Calculated properties

Compound & Symmetry & Case & Theory & Result \\
\hline
AuAg$_3$Pd$_4$Pt & Imm2, #44 & applied [001]–[100] shear of +1.12% & r²SCAN & density of states within about 0.2 eV of the Fermi energy 0.502 states/eV per atom; strain-induced change in total energy 0.446 meV/atom; σ$_{shear}$ 0.796 GPa \\
CuAg & R$\bar{3}$m, #166 & +0.75% [0001] uniaxial strain & r²SCAN & density of states within about 0.2 eV of the Fermi energy 0.272 states/eV per atom; ⟨v$_F$⟩ 12.86 10⁵ m/s; strain-induced change in total energy 0.287 meV/atom; uniaxial stress σ (positive in tension) 1.298 GPa \\
LiPt$_4$Sc$_5$ & P4/mmm, #123 & -1.6% isotropic strain within the (001) plane & vdW-DF2 & density of states within about 0.2 eV of the Fermi energy 0.874 states/eV per atom \\
ordered SrHf$_{0.5}$Ti$_{0.5}$Se$_3$ & P4mm, #99 & - & DFT-LDA & density of states within about 0.2 eV of the Fermi energy 0.189 states/eV per atom \\